Calculations on ordered Ba0.5Ca0.5Te in P4/mmm, No. 123 with DFT (LDA) yield a volume of 36 Å3/atom.

Calculations on Fe2Co in P-3m1 with r2SCAN+rVV10 yield a N(E) within ~0.2 eV of E_F of 0.340 states/eV per atom, a DOS spin polarization near E_F of -24.43 % and a largest on-site spin moment of 2.951 μB.

Calculations on Ru2YP2 in I4/mmm, No. 139 (under +3.38% shear between [100] and [001]) with r2SCAN+SOC yield a N(E) within ~0.2 eV of E_F of 0.355 states/eV per atom.

Calculations on Al2GaAs3 in Cmc2_1, No. 36 (constrained to the GaAl2P3 lattice) with DFT-r2SCAN yield an average nearest-neighbor distance of 2.367 Å and an average distance from the As site to its 4 nearest neighbors of 2.369 Å.

Calculations on Cd3Hg2Te5 in R3m with Stillinger-Weber (force field) yield a Voigt–Reuss–Hill shear modulus of 17.56 GPa, a VRH-averaged elastic modulus E of 46.30 GPa, a c11 of 68.16 GPa, a c12 of 30.86 GPa, a c13 of 28.48 GPa and a c33 of 70.38 GPa.

With DFT-PBEsol, we obtain for Ni4Ga4SiGe in C2/m an isotropic aggregate V_P of 5.553 km s⁻¹, a transverse sound velocity v_t of the polycrystalline aggregate of 3.040 km s⁻¹ and an elastic-constant Debye temperature T_D of 426.1 K.

Calculations on GaIn2Ag3S6 in C2/m, No. 12 with DFT-r2SCAN yield a CBM effective mass of 0.19 m0.

With DFT-r2SCAN, we obtain for GaAuTe2 in I-42d, No. 122 (remark: without LO-TO splitting) a highest Γ-point phonon frequency of 199 cm^-1.